{"compound": "PdSiS", "space_group": "Pca21", "method": "r2SCAN meta-GGA", "harmonic mean of the directional hole effective masses [m_e]": 0.401}
{"compound": "Hf2Pb2C", "space_group": "R-3m", "method": "GGA-PBEsol", "density of states within about 0.2 eV of the Fermi energy [states/eV per atom]": 0.609}